Simulation summary

According to mBJ, Sc2 Se2 Te1 (Immm, No. 71) has a me* of 0.77 m0.

At the PBEsol level, Ga1 Hf4 In1 Pt4 Sb2 (I-4, No. 82) shows a me* of 0.77 m0.